Calculated properties

Compound; Symmetry; Case; Method; Remark; Result
aqueous wet-etch step in which HF breaks the Ge-H bond of Ge(GeH3)2F-H (a cluster model for germanium); -; 3 added explicit waters, c(etchant) = 1 mol/L, along the associative path; LC-ωPBE-D3(BJ)/SMD//B3LYP-D4; "this method missed its lab check; in ωB97M-V/SMD it lies below a neighboring minimum, so is no barrier from that side"; Gibbs energy of the first transition state relative to the separated reactants (Ge-F forms and 2 H transfers, 25 °C) 42.5 kJ/mol
alpha-AlF3 (01-12), 5-fold coordinated site; -; reaction Al* + 3 F* + 3 Sn(acac)2(g) → Al vacancy + Al(acac)3(g) + 3 SnF(acac)(g) at a top Al atom (originally bonded to 5 F), cell area 1.92 nm²; ωB97M-V//r²SCAN+rVV10; r2SCAN+rVV10 missed its lab check on which materials etch; overall reaction energy per atom removed 3.68 eV
amorphous InGaZnO_x (In/Ga/Zn molar ratio 1/3/2); -; "In atom (bonded to 5 O; 2.67 Å from the defect) at interstitial H (charge +1; as a hydroxyl; nearest metals Ga at 2.4 Å, In at 2.7 Å, In at 2.7 Å, Ga at 3.0 Å and Zn at 3.3 Å)"; LAK on r²SCAN geometries; "such values missed their lab check, which had only other elements; a learned potential made the glass; the sign means little, as η is near 1"; quadrupole coupling C_Q of ¹¹⁵In -168 MHz
adsorbed Au atom on an isolated MoS2 monolayer (2H polytype) with both in-plane lattice constants expanded by 4%; -; -; HSE06; such values missed their lab check; "transition level above valence band (+1/0) 0.57 eV; transition level below conduction band (+1/0) 0.72 eV; transition level relative to the vacuum level (+1/0) -5.59 eV"
(0001) Al0.25Ga0.75N capped with Al2O3; -; "Al atom (bonded to 3 O at 1.75 to 1.83 Å and 1 Al at 2.54 Å; 1.5 Å from the defect's centre; 3.1 Å into the amorphous Al2O3 from the interface at the N face (000-1) of Al0.25Ga0.75N) at an O vacancy (charge 0; 2.9 Å into the amorphous Al2O3 from the interface at the N face (000-1) of Al0.25Ga0.75N) in a stack"; PBEsol ΔSCF on HSE06 geometries; "atoms' shifts narrowly missed their lab check; one small model of the interface; the glass has partly ordered; the frozen core made Al's shifts 12% off in test molecules; includes this model's interface dipole"; "core-level Al 2p binding-energy shift (relative to the mean line inside the Al0.25Ga0.75N without the defect) 0.22 eV; initial-state part of the Al 2p shift (relative to the mean line inside the Al0.25Ga0.75N without the defect) -0.03 eV; final-state (screening) part of the Al 2p shift (relative to the mean line inside the Al0.25Ga0.75N without the defect) 0.25 eV"
Mo(110) with one threefold-site O atom per two top-layer Mo atoms (2×1 periodicity); -; "C atom (bonded to 3 C and Ru; one of 2 alike) of intact adsorbed tricarbonyl(2,3-dimethylbutadiene)ruthenium, surface coverage 0.89 nm⁻²"; r²SCAN+rVV10; at best metastable, as a reacted form is lower; "shortest bond length C-C 1.41 Å; longest bond length C-C 1.50 Å; bond length C-Ru 2.26 Å; height above the adsorbate-free surface's top heavy atom 3.2 Å"
Ru(10-15): cyclo[CH2CH2CH2CH2CH2CH]* → cyclo[CH2CH2CH2CH2CHCH]* + H*; -; -; r²SCAN+rVV10//rev-vdW-DF2; not checked against measurements; reaction energy (each species adsorbed separately) -0.64 eV
α-cristobalite SiO2(101) with 4.9 F atoms per nm²; -; ligand transfer F* + AlCl2(CH3) → Cl* + AlFCl(CH3), which hands Cl to a top Si atom (originally bonded to 3 O and 1 F), cell area 1.63 nm²; r²SCAN+rVV10; -; "Cl-Si distance at the transition state (a bond that the reaction forms) 2.46 Å; Al-F distance at the transition state (a bond that the reaction forms) 1.84 Å; Al-Cl distance at the transition state (a bond that the reaction breaks) 2.25 Å; F-Si distance at the transition state (a bond that the reaction breaks) 1.78 Å; lower bound on the transition state's imaginary frequency 59 cm-1"
reaction cyclo[CH(SiH)CHCHCHCH]* → cyclo[CH(Si)CHCHCHCH]* + H* on Ni/Si-terminated NiSi(010) (axes b < a < c); -; -; r²SCAN+rVV10//rev-vdW-DF2; the same calculation in rev-vdW-DF2 missed its lab check; activation barrier from the adsorbed reactant 0.67 eV
adsorbed CH3CHC on β-phase Mo2N(001) with a mixed Mo–N termination; -; -; RPBE//rev-vdW-DF2; the same calculation in rev-vdW-DF2 missed its lab check; formation energy (against CH4(g) and H2(g)) 2.80 eV
amorphous InGaZnO4; -; "O atom (bonded to 2 In and 2 Ga; 3.04 Å from the defect) at an O vacancy holding one H (charge +1; as H on metal; the missing O was bonded to 2 In, 1 Ga and 1 Zn; nearest metals Ga at 2.0 Å, In at 2.3 Å, Zn at 2.3 Å, In at 2.4 Å and Zn at 3.3 Å)"; r2SCAN; "such values missed their lab check; a learned potential made the glass"; "quadrupole coupling C_Q of ¹⁷O -2.63 MHz; field-gradient asymmetry η 0.44"
Si–Si bond-breaking reaction of F⁻ with SiH2(OH)-Si(GeH3)3, a cluster model for SiGe, in water; -; 3 added explicit waters, c(etchant) = 1 mol/L, along the associative path; ωB97M-V/C-PCM//B3LYP-D4; "this method missed its lab check; in ωB97M-V/SMD it lies below a neighboring minimum, so is no barrier from that side"; Gibbs energy of the second transition state relative to the separated reactants (Si-Si breaks, 25 °C) 10.5 kJ/mol
reaction Rh(cyclo[CCHCHCHCH])(CO)2* → Rh(CO)2* + cyclo[CCHCHCHCH]* on Si-terminated MnP-type RhSi(011) (axes b < a < c); -; -; r²SCAN+rVV10//rev-vdW-DF2; this method puts whole depositions too far uphill; reaction energy (each species adsorbed separately) -0.30 eV
gas-phase reaction [BH2Et]2 → 2 BH2Et; -; -; a collision-limit estimate on CCSD(T)//PBE0-D3(BJ); not checked against measurements; "log10 of an upper bound on the high-pressure rate constant in s⁻¹ (200 °C) 5.5; log10 of an upper bound on the high-pressure rate constant in s⁻¹ (300 °C) 8.1; log10 of an upper bound on the high-pressure rate constant in s⁻¹ (400 °C) 9.9"
gaseous GeMe2(iPr)⁻; -; singlet, anion of: isopropyldimethylgermanium; ωB97X-D3(BJ); -; "shortest Ge-C distance (center to ligand) 2.041 Å; longest Ge-C distance (center to ligand) 2.049 Å; smallest C-Ge-C angle 95 degrees; largest C-Ge-C angle 96 degrees"
HfO2 on InP(001) with In termination; -; "In atom (bonded to 4 P at 2.54 to 2.55 Å; 6.5 Å into the InP from the interface) in a stack"; HSE06 ΔSCF; "atoms' shifts narrowly missed their lab check; one small model of the interface"; core-level In 3d binding-energy shift (relative to the mean line inside the InP) 0.00 eV
*SiCl(CH3)3 → *Si(CH3)3 + *Cl over Co(0001); -; -; rev-vdW-DF2; this method missed its lab check; "activation barrier from the adsorbed reactant 0.62 eV; energy of the transition state relative to the gas-phase reactant 0.07 eV"
wurtzite AlN doped with 33.3% Lu on the cation sites; -; fully relaxed, single Al32Lu16N48 SQS; LDA; the same calculation in r2SCAN+rVV10 missed its lab check; electromechanical coupling kt² 18.5 %
an O vacancy near the interface of SiO2 on Si0.75Ge0.25(001) strained to Si; -; 2.7 Å into the amorphous SiO2 from interface 1, at a site bonded to 2 Si; HISS; "one site in one model; not converged with the cell's size; the same calculation in HSE06 missed its lab check"; effective correlation energy U (charge +1) -2.43 eV
an isolated pair of neutral Be and O atoms; -; lowest electronic state found, the interaction energy over the bare nuclei's repulsion; scalar-relativistic r²SCAN; not checked against measurements; "screening function (0.05 Å apart) 0.732; screening function (0.07 Å apart) 0.659; screening function (0.1 Å apart) 0.570; screening function (0.125 Å apart) 0.507; screening function (0.15 Å apart) 0.451; screening function (0.2 Å apart) 0.355"
the gas-phase dissociative ionization e⁻ + SiMe3Cl → SiMe3⁺ + Cl + 2 e⁻; -; -; r²SCAN-D4//ωB97X-D3(BJ); not checked against measurements; thermochemical threshold energy at 0 K 11.24 eV
dipolar dissociation (DD) channel e⁻ + BiI3 → I⁻ + [BiI2]⁺ + e⁻ (gas phase); -; -; B2GP-PLYP-D3(BJ)//ωB97X-D3(BJ); not checked against measurements; thermochemical threshold energy at 0 K 6.71 eV
hydroxylated m-HfO2(-111) with 2.3 terminal and 2.3 bridging OH groups per nm²; -; "band of the bend of OH bonded to two Hf (mixed with the Hf-O stretch of OH bonded to two Hf; the 2nd highest in wavenumber of 3 such; one mode per cell) at the reacting site before the step O-HfCl3* + H2O → O-HfCl2(OH)* + HCl (earlier: HfCl4 binds at O-H and loses Cl as HCl), simulation cell of 1.3 nm²"; rev-vdW-DF2; "such values missed their lab check in r2SCAN+rVV10; less sure, as it couples to atoms that were held"; harmonic wavenumber 592 cm-1
the gas-phase reaction Be(OiPr)2 → BeH(OiPr) + Me2CO; -; -; ωB97M-V//PBE0-D3(BJ); "not checked against measurements; the saddle lies below the separated products"; "activation enthalpy at 298 K (one step) 158.0 kJ/mol; Gibbs energy of activation at 298 K and 1 bar (one step) 160 kJ/mol; Gibbs energy of activation at 500 K and 1 bar (one step) 160 kJ/mol; Gibbs energy of activation at 700 K and 1 bar (one step) 160 kJ/mol"
the gas-phase dissociation InMe(Me-amd)⁺ → InMe⁺ + Me-amd; -; Me-amd: N,N'-dimethylacetamidinato; ωB97M-V//ωB97X-D3(BJ); not checked against measurements; dissociation energy at 0 K 3.96 eV
gaseous MgCl(NEt2); -; name: chloro(diethylamido)magnesium; ωB97M-V//ωB97X-D3(BJ); -; "Mg 3s share of the extra electron's orbital in the relaxed anion 59 %; Cl 3p share of the extra electron's orbital in the relaxed anion 5 %; share of the extra electron's orbital in the relaxed anion that lies outside the free atoms' occupied shells 27 %; root-mean-square radius of the extra electron's orbital in the relaxed anion 2.4 Å"
Zr-doped o-HfO2 (Pca2₁) at 25% of the cation sites, with the dopants layered in successive adjacent cation planes perpendicular to a; -; fully relaxed Hf24Zr8O64 supercell; r²SCAN+rVV10; -; theoretical band gap (counting any defect levels) 4.69 eV
vacancy-compensated Fe-doped Pca2₁ ZrO2, Fe on 12.5% of cation sites and vacancies on 3.12% of O sites; -; stress-free, one Zr28Fe4O62 SQS, monodomain, 1 = long axis, 3 = polarization direction with fluorite as the nonpolar reference; PBEsol; not checked against measurements; "elastic constant C44 63 GPa; elastic constant C55 50 GPa; elastic constant C66 77 GPa"
TS3 for Si–N bond cleavage in Si(NH2)3-NHSi(CH3)3 (SiCN cluster model) by aqueous OH⁻; -; "3 further explicit waters, etchant at 1 mol/L, associative path; at this point: Si-N breaks"; ωB97M-V/SMD//B3LYP-D4; -; "Si-N Wiberg bond order (bond to the leaving group) 0.21; intrinsic atomic orbital charge on the central Si 1.74 e; intrinsic atomic orbital charge on the leaving N -0.98 e"
the gas-phase reaction P(OMe)3 → PH(OMe)2 + HCHO; -; -; CCSD(T)//PBE0-D3(BJ); not checked against measurements; reaction enthalpy at 298 K 155.9 kJ/mol
amorphous Si3N4 with 4.3 NH2 and 4.3 NH per nm²; -; "reaction [C5HF6O2]* + MoCl5 → Cl* + [C5HF6O2]MoCl4 at a full inhibitor layer of hexafluoroacetylacetone (enol) (bound by Hhfac + NH2* → C5HO2F6* + NH3; 1.7 per nm²), less one molecule per cell,, 1.16 nm² cell"; optB88-vdW//r²SCAN+rVV10; "not checked against measurements; its edge-sharing tetrahedra may be unusually reactive; one patch of a glass that a learned potential made; other bonds change too; the slab has a lower form"; "reaction energy (from the separated reactants to the adsorbed products) -1.35 eV; reaction energy (from the separated reactants to the separated products) -0.12 eV"
Al2O3; R-3c; corundum-type structure, in uniaxial strain normal to (11-20), lateral lattice held; r2SCAN; -; "stiffness of the softest long-wavelength acoustic wave (at 9% tensile strain) 60.2 GPa; stiffness of the softest long-wavelength acoustic wave (at 12% tensile strain) 27.6 GPa"